First-principles data

Within SevenNet-0 (machine-learned potential), the (101) surface of Bi2O2Se (I4/mmm) (7.5 Å film) is found to have a surface energy of 0.35 J/m2.
Within SCAN, the (110) face of zinc-blende BP (6.4 Å thick) (remark: doubtful: it includes the strain energy of another functional's geometry) is found to have a surface energy of 2.12 J/m2.
The (100) surface of alpha-cristobalite SiO2 (P43212) (10.1 Å film) was studied in DFT-PBE (remark: doubtful: it includes the strain energy of another functional's geometry), where its surface energy equals 1.92 J/m2. When SiO2 (amorphous) is measured, the mean surface energy is 0.27 J/m² (surface enthalpy).
Within RPBE, the (11-20) face of ordered In0.5Ga0.5Te (R-3m, #166) (6.3 Å thick) (remark: doubtful: it includes the strain energy of another functional's geometry) is found to have a surface energy of 0.09 J/m2.
The (11-20) face of ordered Cd0.5Mg0.5S0.5Se0.5 (R3m, #160) (4.2 Å thick) was studied in DFT-PBE, where its surface energy equals 0.33 J/m2.
The (111) face of NaTl-type LiZn (Fd-3m, #227) (7.0 Å thick) was studied in DFT-PBEsol, where its surface energy equals 0.92 J/m2.
Within r2SCAN+rVV10, the (110) face of rock-salt PbTe (13.7 Å thick) (remark: doubtful: it includes the strain energy of another functional's geometry) is found to have a surface energy of 0.45 J/m2.
Within DFT-PBE, the (110) face of α-CuInSe2 (4.2 Å thick) is found to have a surface energy of 0.26 J/m2.
The (11-20) face of ordered Sc0.25In0.25Al0.5N (P3m1, #156) (6.6 Å thick) was studied in DFT-PBEsol, where its surface energy equals 1.57 J/m2.
The (010) face of MoO2-type TcO2 (9.5 Å thick) was studied in DFT-r2SCAN (remark: doubtful: it includes the strain energy of another functional's geometry), where its surface energy equals 1.85 J/m2.
Within DFT (LDA), the (100) face of t-HfO2 (5.3 Å thick) (remark: doubtful: it includes the strain energy of another functional's geometry) is found to have a surface energy of 2.14 J/m2.
The (10-10) surface of In (P63/mmc) (11.4 Å film) was studied in optB88-vdW (remark: doubtful: it includes the strain energy of another functional's geometry), where its surface energy equals 0.43 J/m2. In experiments on In (phase not stated), the mean surface energy is 0.674 J/m² (high temperature, printed temperature unit doubtful).
The (0001) face of rhombohedral Ni3S2 (9.3 Å thick) was studied in PET-OMat-S (machine-learned potential), where its surface energy equals 1.13 J/m2.
The (100) face of CoAg2Cu (Ama2, #40) (4.3 Å thick) was studied in EAM (force field), where its surface energy equals 1.14 J/m2.
Within PET-OMat-S (machine-learned potential), the (110) face of rock-salt YSb (Fm-3m, #225) (8.7 Å thick) is found to have a surface energy of 0.99 J/m2.
Within MACE-MPA-0 (machine-learned potential), the (110) face of VNiSi (F-43m, #216) (7.7 Å thick) is found to have a surface energy of 1.95 J/m2.
Within DFT (LDA), the (10-10) face of dhcp Al (9.9 Å thick) is found to have a surface energy of 1.10 J/m2. Measurements on Al (Fm-3m) find a mean surface energy of 1.1 J/m² (300 K, approximate).
Within SevenNet-0 (machine-learned potential), the (11-20) face of MgZnNF (P-6m2, #187) (7.0 Å thick) is found to have a surface energy of 0.63 J/m2.
Within PET-OMAD-S (machine-learned potential), the (11-20) surface of PdTeSe (P3m1) (9.8 Å film) is found to have a surface energy of 0.76 J/m2.
Within MACE-MPA-0 (machine-learned potential), the (10-10) face of WTiC2 (R-3m, #166) (4.4 Å thick) is found to have a surface energy of 3.35 J/m2.
Within DFT-PBE, the (001) face of Mg2ZnSi2 (P2/c, #13) (6.7 Å thick) (remark: doubtful: it includes the strain energy of another functional's geometry) is found to have a surface energy of 0.82 J/m2.
Within RPBE, the (010) face of ScGa2Al3N6 (C2/m, #12) (8.9 Å thick) (remark: doubtful: it includes the strain energy of another functional's geometry) is found to have a surface energy of 2.47 J/m2.
The (001) face of Fe4Ni (I4/mmm, #139) (21.3 Å thick) was studied in DFT-PBEsol (remark: doubtful: it includes the strain energy of another functional's geometry), where its surface energy equals 2.83 J/m2.
Within MACE-MPA-0 (machine-learned potential), the (010) face of Zr2PtNi (P21/m, #11) (8.4 Å thick) is found to have a surface energy of 1.69 J/m2.
The (001) face of WPt (Pmma, #51) (19.9 Å thick) was studied in DFT-r2SCAN (remark: doubtful: it includes the strain energy of another functional's geometry), where its surface energy equals 2.41 J/m2.
Within PET-MAD-S 1.6 (machine-learned potential), the (100) surface of BaIn4 (I4/mmm) (4.9 Å film) is found to have a surface energy of 0.59 J/m2.
Within MACE-MPA-0 (machine-learned potential), the (001) face of TaP4 (C2/c, #15) (11.1 Å thick) is found to have a surface energy of 0.96 J/m2.
The (001) face of orthorhombic CaCl2 (Pnnm, #58) (8.2 Å thick) was studied in DFT-r2SCAN, where its surface energy equals 0.43 J/m2.
Within PET-MAD-S 1.6 (machine-learned potential), the (11-20) face of ordered Ga0.5Al0.5N (P3m1, #156) (7.9 Å thick) is found to have a surface energy of 2.19 J/m2.
The (11-20) face of GeSiCSn (P3m1, #156) (5.6 Å thick) was studied in DFT (LDA) (remark: doubtful: it includes the strain energy of another functional's geometry), where its surface energy equals 1.18 J/m2.
The (010) face of ordered Ge0.5Si0.5O2 (Cmmm, #65) (12.4 Å thick) was studied in DFT-PBEsol (remark: doubtful: it includes the strain energy of another functional's geometry), where its surface energy equals 1.16 J/m2.
The (010) face of NiAl3 (P21/m, #11) (4.3 Å thick) was studied in DFT-PBE (remark: doubtful: it includes the strain energy of another functional's geometry), where its surface energy equals 1.38 J/m2.